DFT results

## tetragonal FeO (space group P4_2/mmc)
r2SCAN+U results
spin polarisation of the current along its most favourable direction: 0.00 %
maximum altermagnetic splitting ΔE_max: 0.00 eV
average altermagnetic spin splitting: 0.000 eV
energy by which the lowest altermagnetic ordering is favored over its best non-AM competitor: -47.5 meV per magnetic atom

## orthorhombic BFeMn (space group Ima2)
r²SCAN results
remark: not an altermagnet
spin polarisation of the current along its most favourable direction: 0.00 %
maximum altermagnetic splitting ΔE_max: 0.00 eV
average altermagnetic spin splitting: 0.000 eV

## monoclinic CrNaP2S6 (space group P2_1/c)
r²SCAN results
spin polarisation of the current along its most favourable direction: 0.00 %
maximum altermagnetic splitting ΔE_max: 0.00 eV
average altermagnetic spin splitting: 0.000 eV
energy by which the lowest altermagnetic ordering is favored over its best non-AM competitor: -32.0 meV per magnetic atom

## monoclinic FLiMnMoO4 (space group C2/c)
r²SCAN results
remark: not an altermagnet
spin polarisation of the current along its most favourable direction: 0.00 %
maximum altermagnetic splitting ΔE_max: 0.00 eV
average altermagnetic spin splitting: 0.000 eV

## monoclinic Cl3Cr2H3O3 (space group Cm)
r2SCAN+U results
remark: not an altermagnet
spin polarisation of the current along its most favourable direction: 0.00 %
maximum altermagnetic splitting ΔE_max: 0.00 eV
average altermagnetic spin splitting: 0.000 eV

## monoclinic CeF6V (space group C2/m)
r2SCAN+U results
remark: not an altermagnet
spin polarisation of the current along its most favourable direction: 0.00 %
maximum altermagnetic splitting ΔE_max: 0.00 eV
average altermagnetic spin splitting: 0.000 eV

## monoclinic O5SrV2 (space group C2/c)
r2SCAN+U results
remark: not an altermagnet, but too close in energy to one to be ranked
spin polarisation of the current along its most favourable direction: 0.00 %
maximum altermagnetic splitting ΔE_max: 0.00 eV
average altermagnetic spin splitting: 0.000 eV

## In2IrO6 (space group P42/mnm)
r²SCAN results
remark: not an altermagnet
spin polarisation of the current along its most favourable direction: 0.00 %
maximum altermagnetic splitting ΔE_max: 0.00 eV
average altermagnetic spin splitting: 0.000 eV

## orthorhombic CuFe2HK2S4 (space group Aem2)
r²SCAN results
spin polarisation of the current along its most favourable direction: 0.00 %
maximum altermagnetic splitting ΔE_max: 0.00 eV
average altermagnetic spin splitting: 0.000 eV
energy by which the lowest altermagnetic ordering is favored over its best non-AM competitor: 0.0 meV per magnetic atom

## rutile-type CrO2
r2SCAN+U results
spin polarisation of the current along its most favourable direction: 0.00 %
maximum altermagnetic splitting ΔE_max: 0.00 eV
average altermagnetic spin splitting: 0.000 eV
energy by which the lowest altermagnetic ordering is favored over its best non-AM competitor: -246.1 meV per magnetic atom

## Mn2CoBe (space group P42/mnm)
r²SCAN results
spin polarisation of the current along its most favourable direction: 64 %
maximum altermagnetic splitting ΔE_max: 0.59 eV
average altermagnetic spin splitting: 0.045 eV
energy by which the lowest altermagnetic ordering is favored over its best non-AM competitor: 44.2 meV per magnetic atom

## orthorhombic LiO4V2 (space group Imma)
r2SCAN+U results
spin polarisation of the current along its most favourable direction: 0.00 %
maximum altermagnetic splitting ΔE_max: 0.00 eV
average altermagnetic spin splitting: 0.000 eV

## cubic Ba2O6OsSm (space group Fm-3m)
r²SCAN results
spin polarisation of the current along its most favourable direction: 0.00 %
maximum altermagnetic splitting ΔE_max: 0.00 eV
average altermagnetic spin splitting: 0.000 eV

## tetragonal CoMnO4 (space group I4_1md)
r²SCAN results
spin polarisation of the current along its most favourable direction: 0.00 %
maximum altermagnetic splitting ΔE_max: 0.00 eV
average altermagnetic spin splitting: 0.000 eV
energy by which the lowest altermagnetic ordering is favored over its best non-AM competitor: -6.6 meV per magnetic atom

## tetragonal CuO2Pd (space group I4_122)
r2SCAN+U results
remark: not an altermagnet
spin polarisation of the current along its most favourable direction: 0.00 %
maximum altermagnetic splitting ΔE_max: 0.00 eV
average altermagnetic spin splitting: 0.000 eV

## tetragonal Al4Co2Pd (space group I4/mmm)
r²SCAN results
spin polarisation of the current along its most favourable direction: 21 %
maximum altermagnetic splitting ΔE_max: 0.66 eV
average altermagnetic spin splitting: 0.119 eV
energy by which the lowest altermagnetic ordering is favored over its best non-AM competitor: 4.9 meV per magnetic atom